Calculated properties

We ran r²SCAN+rVV10 on Ti(OtBu)4 adsorbed on α-cristobalite SiO2(101) with 4.9 single silanols per nm² (coverage 0.61 per nm², intact) and found that its net Bader charge of the adsorbate is 0.09 e and its E_vac(after adsorption) − E_vac(before adsorption) is -1.13 eV.